First-principles data

* α-cristobalite SiO2(101) with 4.9 single silanols per nm², reaction Sn-O-H* + AlMe3 → Sn-O-AlMe2* + CH4 (next cycle's ligand exchange; following O-H* + SnCl4 → O-SnCl3* + HCl and then O-SnCl3* + H2O → O-SnCl2(OH)* + HCl and then O-SnCl2(OH)* + H2O → O-SnCl(OH)2* + HCl and then O-SnCl(OH)2* + H2O → O-Sn(OH)3* + HCl; the grafted Sn is bonded to one O and one OH of the surface), 1.63 nm² cell: RPBE//r2SCAN+rVV10 (remark: r2SCAN+rVV10 missed its lab check on barriers; the starting surface has a lower form) reaction barrier with respect to the adsorbed initial state 0.19 eV, saddle-point energy relative to the reactant asymptote -0.05 eV, reverse activation barrier Ea,r with respect to the adsorbed products 1.63 eV